Si(110) with adsorbed H covering the rest of the surface, band of the wag of SiH2 bonded to Cl and Ge (one mode per cell) at the reacting site after the step SiH2Cl2(g) → SiH2Cl* + Cl* (at two bonded surface atoms (bare Si and bare Ge)), 1.3 nm² supercell / DFT-PBEsol (remark: not checked against measurements; the product may have lower forms; rough, from few k-points) / infrared intensity (per cell, summed over both in-plane directions) 98 km/mol